Calculated properties

LiBiTe2 in I41/amd, (101) surface / r²SCAN+rVV10 / γ_surf: 0.32 J m⁻²
BeIn2Te4 in I-4, (100) surface / r²SCAN / γ_surf: 0.38 J m⁻²
Tc4MoSi3(321) surface in #140 / r²SCAN / γ_surf: 2.47 J m⁻²
Rb3Au7 in Cmmm, (110) surface, another cut / r²SCAN / γ_surf: 0.41 J m⁻²
Sn2K4Sb2BrCl(11-26) surface in #160 / r²SCAN+rVV10 (remark: may be polar) / γ_surf: 0.48 J m⁻²
Cu2B2SeS3(11-1) surface in #5, another termination / r²SCAN / γ_surf: 0.35 J m⁻²
InGa3N4 in Pmn21, (230) surface / r²SCAN / γ_surf: 1.79 J m⁻²
TaLuP2(20-21) surface in #194 / r²SCAN / γ_surf: 1.74 J m⁻²
Ti4CAs3(10-12) surface in #194 / r²SCAN / γ_surf: 1.32 J m⁻²
MoTi2C2N(10-12) surface in #194 / r²SCAN / γ_surf: 2.34 J m⁻²
BPH2(11-20) surface in #156 / r²SCAN+rVV10 / γ_surf: 1.31 J m⁻²
NaKSb2Se4(101) surface in #13 / r²SCAN+rVV10 (remark: perhaps lowered by a distortion) / γ_surf: 0.32 J m⁻²
Mg2TeSe(11-28) surface in #194 / r²SCAN+rVV10 / γ_surf: 0.58 J m⁻²
Be7SiN6(010) surface in #25 / r²SCAN / γ_surf: 1.39 J m⁻²
Al6ZnSi2(111) surface in #12 / r²SCAN+rVV10 / γ_surf: 1.00 J m⁻²
Lu3As2Se(103) surface in #71 / r²SCAN / γ_surf: 0.74 J m⁻²